With PBE, we obtain for monoclinic ZrTi3Si4 [No. 6] a ⟨d_NN⟩ (Zr site, 7-fold coordination) of 2.721 Å.